Simulation summary

intermetallic ScPd2Al3 in P6/mmm, hexagonal by r2SCAN-L → ΔHf -0.74 eV per atom
BaCaC4N4S4 in C2, monoclinic by rev-vdW-DF2 (remark: doubtful: it includes the strain energy of another functional's geometry) → ΔHf -0.53 eV per atom
K2HgSe2 in I4/mmm by PBEsol → mean atomic volume 37.1 Å3/atom
Na3MnH6 (sodium manganese hydride) in R-3, rhombohedral by CHGNet 0.3.0 (machine-learned potential) (remark: without LO-TO splitting) → highest Γ-point phonon frequency 2084 cm-1
Mg2Nb2O7 (magnesium niobium oxide) in C2/m, monoclinic by PBEsol → ΔHf -2.74 eV per atom
Si3N2O3 in Cmcm, orthorhombic by HSE06 (remark: doubtful: it relaxed to a cell whose proportions differ from the given one's by over 8%) → electron effective mass m* 0.52 m_e
Hf4ZrS9Te in P3m1, trigonal, uniaxial [11-20] strain of +3%, laterally clamped by rVV10 (remark: without LO-TO splitting) → highest Γ-point phonon frequency 318 cm-1
Cd2HgSeS2 in Imm2 by PBEsol (remark: doubtful: it relaxed to a cell whose proportions differ from the given one's by over 8%) → mean atomic volume 26.0 Å3/atom
Rb2CuAuC4 (rubidium copper gold carbide) in Pmmm, orthorhombic, at 1 gigapascals by MACE-MPA-0 (machine-learned potential) → wavenumber of the lowest-lying optical phonon at the Brillouin zone centre (negative if imaginary) 32.65 cm-1
BaWF6 (barium tungsten fluoride) in Fm-3m, cubic by r²SCAN (remark: doubtful) → wavenumber of the lowest-lying optical phonon at the Brillouin zone centre (negative if imaginary) 23.90 cm-1
CdSb2PbO6 in R3, rhombohedral by SevenNet-l3i5 (machine-learned potential) → mean atomic volume 16.8 Å3/atom
Rb2Zn2AsSb in P-6m2, hexagonal by PET-OMat-S (machine-learned potential) → elastic stiffness constant C44 11.19 GPa, Poisson's ratio (Hill) 0.207, speed of sound (longitudinal, polycrystalline) 3.399 km s⁻¹, S-wave velocity of the polycrystalline material 2.066 km s⁻¹, Debye temperature (elastic) 213.3 K
FeB-type HfSi, +1.12% [010]/[100] shear strain by r²SCAN → wavenumber of the lowest-lying optical phonon at the Brillouin zone centre (negative if imaginary) 109.7 cm-1
CsNa2P (cesium sodium phosphide) in R-3m, rhombohedral, with the lattice vectors of CsNa2As by SCAN0 → calculated Eg 1.58 eV
Nd2AuZnSi2 (neodymium gold zinc silicide) in P-6m2, hexagonal by HSE03 (remark: doubtful: the cell isn't fully relaxed) → net spin moment 1.20 μ_B/atom
intermetallic ZrAuZnSn in Pmmm, orthorhombic by r²SCAN → electron-phonon resistivity at 300 K 22.4 uOhm cm
Tl2AsF5 in I4mm, tetragonal by G0W0+BSE → Eb (lowest direct exciton) 1.027 eV, lowest dipole-allowed exciton energy 4.870 eV, real part of the complex refractive index at 589 nm with excitonic effects 1.801
BaMgSeS in Pmm2, orthorhombic by r²SCAN → ΔHf -1.96 eV per atom
Mg5CdO6 (magnesium cadmium oxide) in P-6m2, hexagonal by PBEsol → median photon energy of the optical transitions 8.786 eV
In2Al2AsSb3 in Pmm2 by PBEsol → wavenumber of the lowest-lying optical phonon at the Brillouin zone centre (negative if imaginary) 39.58 cm-1
SnGe2Pb2 in Imm2, orthorhombic by optPBE-vdW → ΔHf 0.20 eV per atom
intermetallic Mo3Rh in Pm-3n, cubic by PET-OMAD-S (machine-learned potential) → ΔHf 0.00 eV per atom
Y2SbSe in C2/m, monoclinic by HSE06 → mean atomic volume 26.6 Å3/atom
TaMo2 in Cmme by r²SCAN → mean atomic volume 16.4 Å3/atom